Simulation summary

RPBE predicts that orthorhombic ordered Mg0.5Zn2.5Ni2Ge in No. 74 (remark: +1.10 eV on another face) has a relative adsorption energy E_ad(O) − E_ad(CO) at the RPBE level of 0.75 eV.